Simulation summary

LiInOTe (Pmm2)
functional: GGA-PBE
formation energy per atom: -0.93 eV/atom